DFT results

At the r2SCAN meta-GGA level, PbScAlS4 (space group No. 12) shows an atomic volume of 24.6 Å³/atom.
At the r2SCAN meta-GGA level, PtAg2 (space group No. 71) shows an atomic volume of 16.5 Å³/atom.